Simulation summary

According to r2SCAN meta-GGA, BMgRe (Fddd, #70) has a total magnetic moment per atom of 0.0 Bohr magnetons per atom. According to r2SCAN meta-GGA, BaZn2 (Imma, #74) has a formation enthalpy of -0.2 eV/atom. According to r2SCAN meta-GGA, CaNa2O4Pb (P2/c, #13) has a formation enthalpy of -1.9 eV/atom. According to r2SCAN+rVV10, O10Pb2RbTa3 (P4/mmm, #123) has a density of 8.49 g/cm^3, an energy relative to competing phases of 23 meV atom⁻¹ and a cohesive energy of the solid of 6.43 eV/atom. At the r2SCAN meta-GGA level, ordered Mg0.25Cd0.75CO3 (R-3, #148) shows a density of 4.59 g/cm^3, an energy relative to competing phases of 2 meV atom⁻¹ and a cohesive energy of the solid of 5.16 eV/atom. At the r2SCAN meta-GGA level, Mg2S4Sn (Pmn2_1, #31) shows a formation enthalpy of -1.1 eV/atom. According to r2SCAN+rVV10, FeAsO4 (ferric arsenate) (I4_1md, #109) has a computed minimum direct energy gap of 1.00 eV. At the r2SCAN+rVV10 level, CrF6Hg3S2 (P-3m1, #164) shows a computed electronic band gap of 0.6 eV.